Simulation summary

formula & system & theory & remark & onset of the O K-edge absorption (where the cross-section reaches 0.25 Mb) [eV] & centroid of the O K-edge absorption (over 528 to 548 eV) [eV] & peak energy of the O K-edge absorption (1st of 4 peaks) [eV] & peak energy of the O K-edge absorption (2nd of 4 peaks) [eV] & peak energy of the O K-edge absorption (3rd of 4 peaks) [eV] & peak energy of the O K-edge absorption (4th of 4 peaks) [eV] \\
\hline
amorphous InGaZnO$_4$ & O atom (neighbours Ga at 1.79 Å (which has 4 O), Zn at 1.90 Å (5 O), Zn at 2.05 Å (5 O)), defect-free, quenched sample 3, 1 eV broadening, energy scale calibrated to ZnO's measured peak & LAK with a full core hole on r2SCAN geometries & such values missed their lab check; a learned potential made the glass & 531.74 & 538.78 & 534.0 & 538.9 & 542.9 & 544.9 \\